Computed values

- Ni4GeSi (P-6m2): r2SCAN N(E) within ~0.2 eV of EF 0.579 states/eV per atom
- SiGe₂C (P-4m2), ε = +1.5% along [100], all other strain components zero: PBEsol N(E) within ~0.2 eV of EF 0.074 states/eV per atom, strain energy Es 2.056 meV per atom, uniaxial stress σ (positive in tension) 2.912 GPa
- Cr3Nb2N5 (R-3m), at 3 GPa: LDA N(E) within ~0.2 eV of EF 0.501 states/eV per atom, DOS spin polarization near EF -10.69 %, maximum site-projected spin moment 1.900 Bohr magnetons
- zinc-blende GaBi, (110) in-plane biaxial strain of -3%, no out-of-plane cell relaxation: RPBE N(E) within ~0.2 eV of EF 0.095 states/eV per atom, strain energy Es 15.53 meV per atom, average in-plane normal stress (+ tensile, − compressive) -2.656 GPa
- SnSi₂CGe₂ (Imm2), +2% biaxial strain parallel to (001): PBEsol (remark: doubtful: the k-mesh, or the interpolation on it, may be too coarse) N(E) within ~0.2 eV of EF 0.217 states/eV per atom
- TaGe (F-43m): WC N(E) within ~0.2 eV of EF 0.811 states/eV per atom, avg. Fermi velocity vF 3.888 10⁵ m/s
- PdAuBi8 (C222), on the lattice of PdAuSn8: vdW-DF-C09 N(E) within ~0.2 eV of EF 0.515 states/eV per atom
- MoN (P6₃/mmc), -1.6% biaxial strain parallel to (0001): PBEsol N(E) within ~0.2 eV of EF 0.362 states/eV per atom, strain energy Es 12.21 meV per atom, average in-plane normal stress (+ tensile, − compressive) -12.88 GPa
- CoSnH₃ (Cmcm): PBE+D3(BJ) N(E) within ~0.2 eV of EF 0.394 states/eV per atom
- B2 YZn (Pm-3m): r2SCAN N(E) within ~0.2 eV of EF 0.912 states/eV per atom, avg. Fermi velocity vF 3.749 10⁵ m/s
- FeB-type TiSi (Pnma), at 4 GPa: PBE N(E) within ~0.2 eV of EF 0.301 states/eV per atom
- HfTaCN (P3m1), at the lattice parameters of HfWCN: PBE N(E) within ~0.2 eV of EF 0.658 states/eV per atom, avg. Fermi velocity vF 3.250 10⁵ m/s
- Cd₂TiMnO₆ (P4/mmm): PBE+U (remark: doubtful) N(E) within ~0.2 eV of EF 0.200 states/eV per atom, DOS spin polarization near EF 12.96 %
- Zr₄CN₃ (Pm-3m), -1.2% biaxial strain parallel to (001): r2SCAN+D3(BJ)-ATM+SOC N(E) within ~0.2 eV of EF 0.272 states/eV per atom
- Ge₂Nb₃C₃Sn₂ (R3m): r2SCAN N(E) within ~0.2 eV of EF 0.657 states/eV per atom
- Zn₆GaBi (R-3m): PBE N(E) within ~0.2 eV of EF 0.349 states/eV per atom